Calculated properties

* Bi$_{2}$SnInAu$_{2}$ [R3m, no. 160]: SevenNet-0 (machine-learned potential) (remark: without LO-TO splitting) highest zone-center phonon 93 cm-1
* In$_{4}$Ni [Ccce, no. 68]: PET-OMat-S (machine-learned potential) (remark: without LO-TO splitting) highest zone-center phonon 180 cm-1
* MnFe2Co [Imm2]: MEAM (force field) (remark: without LO-TO splitting) highest zone-center phonon 299 cm-1
* Pt2Pd4GeSi2 [Amm2]: PBE (remark: without LO-TO splitting) highest zone-center phonon 380 cm-1
* BiSbSe$_{3}$ [R3m, no. 160]: PBEsol+D3(BJ) (remark: without LO-TO splitting) highest zone-center phonon 205 cm-1
* GaIn$_{5}$As$_{6}$ [Cm, no. 8]: PBE (remark: without LO-TO splitting) highest zone-center phonon 222 cm-1
* ordered Ga$_{0.2}$Al$_{0.8}$As [Imm2, no. 44]: PBEsol (remark: without LO-TO splitting) highest zone-center phonon 362 cm-1
* Ge3C [P3m1]: PET-MAD-S 1.6 (machine-learned potential) (remark: without LO-TO splitting) highest zone-center phonon 620 cm-1
* SrHfRu4Si4 [C2/m]: PBEsol (remark: without LO-TO splitting) highest zone-center phonon 430 cm-1
* Al$_{3}$As$_{2}$Sb [Imm2, no. 44]: MACE-MPA-0 (machine-learned potential) (remark: without LO-TO splitting) highest zone-center phonon 325 cm-1
* BaCuCoAs2 [I-4m2]: PET-OMat-S (machine-learned potential) (remark: without LO-TO splitting) highest zone-center phonon 227 cm-1
* PtNiGeSi [Pmc21]: MACE-MPA-0 (machine-learned potential) (remark: without LO-TO splitting) highest zone-center phonon 315 cm-1
* LuScSbBi [R3m, no. 160]: PET-OMAD-S (machine-learned potential) (remark: without LO-TO splitting) highest zone-center phonon 216 cm-1
* FeCo2Ni [P4/mmm]: PBEsol (remark: without LO-TO splitting) highest zone-center phonon 283 cm-1
* PdPtSi$_{2}$ [Pmn2$_{1}$, no. 31]: SevenNet-0 (machine-learned potential) (remark: without LO-TO splitting) highest zone-center phonon 326 cm-1
* ordered Sc$_{0.8}$In$_{0.2}$N [C2/m, no. 12]: PET-MAD-S 1.6+D3(BJ) (machine-learned potential) (remark: without LO-TO splitting) highest zone-center phonon 608 cm-1
* In4GaAlN6 [Cm]: PBEsol (remark: without LO-TO splitting) highest zone-center phonon 661 cm-1
* BiTlSeTe [R3m, no. 160]: PBEsol (remark: without LO-TO splitting) highest zone-center phonon 124 cm-1
* Al$_{2}$In$_{3}$P$_{4}$As [R3m, no. 160]: LDA (remark: without LO-TO splitting) highest zone-center phonon 449 cm-1
* ordered Mg$_{0.5}$Cd$_{0.5}$Cl$_{2}$ [C2/m, no. 12]: PET-OMAD-S+D3(BJ) (machine-learned potential) (remark: without LO-TO splitting) highest zone-center phonon 304 cm-1
* Sc$_{2}$S$_{2}$Se [I$\bar{4}$m2, no. 119]: PET-OMAD-S (machine-learned potential) (remark: without LO-TO splitting) highest zone-center phonon 379 cm-1
* Zn$_{2}$NiPt [Pmmm, no. 47]: PBEsol (remark: without LO-TO splitting) highest zone-center phonon 234 cm-1
* ScYN$_{2}$ [P4/mmm, no. 123]: PBEsol (remark: without LO-TO splitting) highest zone-center phonon 528 cm-1
* SnGeSeTe [R3m]: PBEsol (remark: without LO-TO splitting) highest zone-center phonon 165 cm-1
* Zn$_{3}$Hg$_{2}$S$_{4}$Se [R3m, no. 160]: PET-OMAD-S (machine-learned potential) (remark: without LO-TO splitting) highest zone-center phonon 330 cm-1
* SnGe$_{2}$STe$_{2}$ [Cm, no. 8]: PET-MAD-S 1.6 (machine-learned potential) (remark: without LO-TO splitting) highest zone-center phonon 223 cm-1
* Cd$_{4}$LaNaP$_{4}$ [P2/m, no. 10]: SevenNet-0 (machine-learned potential) (remark: without LO-TO splitting) highest zone-center phonon 279 cm-1
* Co2Cu [I4/mmm]: PBE (remark: without LO-TO splitting) highest zone-center phonon 261 cm-1
* Cu$_{3}$InO$_{2}$ [R$\bar{3}$m, no. 166]: PBE (remark: without LO-TO splitting) highest zone-center phonon 591 cm-1
* Zn$_{3}$Cd$_{2}$S$_{3}$Se$_{2}$ [R3m, no. 160]: LDA (remark: without LO-TO splitting) highest zone-center phonon 339 cm-1
* InSc$_{2}$YN$_{4}$ [I$\bar{4}$m2, no. 119]: PBEsol (remark: without LO-TO splitting) highest zone-center phonon 510 cm-1
* In$_{3}$Al$_{2}$ScN$_{6}$ [C2/m, no. 12]: PET-MAD-S 1.6 (machine-learned potential) (remark: without LO-TO splitting) highest zone-center phonon 673 cm-1